| Crystal | Case | Functional | Remark | Result |
|---|---|---|---|---|
| amorphous HfO₂ with 6.7×10¹⁴ OH/cm² | reaction C6H6N* + H2O → aniline + OH* at a full inhibitor layer of aniline (bound by aniline + OH* → C6H6N* + H2O; 4.2 per nm²), supercell area 1.19 nm², p_gas = 10 Pa | transition-state theory on ωB97M-V//r²SCAN+rVV10 | r2SCAN+rVV10 missed its lab check on layers' densities and losses; a higher saddle may lie on the way; one patch of a glass that a learned potential made; the loss may only thin the layer | log10(net TOF / s⁻¹) at 150 °C, without competing reactions 2.7; log10(net TOF / s⁻¹) at 250 °C, without competing reactions 2.4; log10(net TOF / s⁻¹) at 350 °C, without competing reactions 2.1; log10(net TOF / s⁻¹) at 450 °C, without competing reactions 2.0 |
| pristine (110) surface of NiAl | reaction [C4H9S]* + Ru(EtCp)2 → EtCp* + [C4H9S]Ru(EtCp) (Ru(EtCp)2 = bis(ethylcyclopentadienyl)ruthenium) at a full inhibitor layer of butanethiol (bound by BuSH → C4H9S* + ½ H2; 6.5 per nm²), less one molecule per cell,, simulation cell cross-section 0.92 nm² | rev-vdW-DF2//r²SCAN+rVV10 | not checked against measurements; a lower path may exist; an inhibitor lifts off the surface, over an unknown barrier; from a constrained structure, not a true saddle; the reference layer relaxed to a lower form | transition-state energy relative to the separated reactants 5.70 eV; activation barrier relative to the adsorbed state 6.41 eV |
| Ge(100)-(2×1), with one H on each dimer atom versus amorphous SiO2 with 4.1 OH per nm² | initial uptake of tricarbonyl(trimethylenemethane)ruthenium with no inhibitor, precursor at 10 Pa | transition-state theory on optB88-vdW//r²SCAN+rVV10 (no better than guessing on published processes) | r2SCAN+rVV10 missed its lab check on sticking probabilities; first steps on ideal surfaces, not a film's selectivity; one patch of a glass that a learned potential made; the reference surface relaxed to a lower form; the slab has a lower form; this approach missed its lab check on selectivity | log10 uptake selectivity (rate on H-terminated Ge over rate on SiO₂) at 150 °C -8.5 |
| pristine C54-TiSi₂(001) | MoCl5 adsorbed on a full inhibitor layer of 3-hexyne (bound by hexyne → C6H9* + H*; 2.6 per nm²), less one molecule per cell,, simulation cell cross-section 1.57 nm² | r²SCAN+rVV10 | the slab has a lower form | shortest distance from the molecule's Mo to the surface's Si 2.47 Å; shortest distance from the molecule's Cl to the surface's Ti 2.38 Å; precursor Mo height above the top non-hydrogen atom of the undisturbed layer -1.5 Å; Bader charge of the adsorbate -1.91 e |
| hydroxylated (0001) face of hexagonal La₂O₃ at an areal OH density of 10.0 nm⁻² | reaction O-H* + HfCl4 → O-HfCl3* + HCl at a full inhibitor layer of aniline (bound by aniline + OH* → C6H6N* + H2O; 3.3 per nm²), simulation cell cross-section 1.20 nm² | ωB97M-V//r²SCAN+rVV10 | not checked against measurements; the slab has a lower form; the surface has many forms, and lower ones may exist | reaction energy including product desorption, relative to the separated reactants 0.92 eV |
| W(110) (clean surface) | reaction Al(iBu)3 → C12H26Al* + H* (by C-H scission; Al(iBu)3 = triisobutylaluminium) at a full inhibitor layer of aniline (bound by aniline → C6H6N* + ½ H2; 2.7 per nm²), simulation cell cross-section 1.48 nm² | optB88-vdW//r²SCAN+rVV10 | not checked against measurements | transition-state energy relative to the separated reactants 0.31 eV; activation barrier relative to the adsorbed state 1.85 eV; inhibitor-induced shift in transition-state energy (inhibited minus uninhibited surface, each at its best site) 2.40 eV; reaction energy with the products still adsorbed, referenced to the separated reactants -0.49 eV |
| α-cristobalite SiO₂(101) surface with a single-silanol density of 4.9 nm⁻² | (1-ethyl-1,4-cyclohexadiene)(ethylbenzene)ruthenium adsorbed, simulation cell cross-section 1.63 nm² | HSE06-D3(BJ)//r²SCAN+rVV10 | not checked against measurements | molecular adsorption energy (negative if bound) -1.07 eV |
| Si-OH/Ge-H-terminated Si₀.₅Ge₀.₅(100), every dimer having OH on its Si and H on its Ge, on alternate sides of the row | reaction O-H* + MoCl5 → O-MoCl4* + HCl, simulation cell cross-section 1.22 nm² | r²SCAN+rVV10 | this method missed its lab check on barriers; one random arrangement of the alloy | activation barrier relative to the adsorbed state 0.67 eV; transition-state energy relative to the separated reactants -0.99 eV |